Computed values

## elementary step MoCl5* + B* → MoCl4* + BCl* on Mo(321)
rev-vdW-DF2 results
remark: this method missed its lab check; the barrier may be far too high, as the path may not begin at the reactant's lowest pose; further bonds break past the saddle
activation barrier from the separately adsorbed reactants: 1.21 eV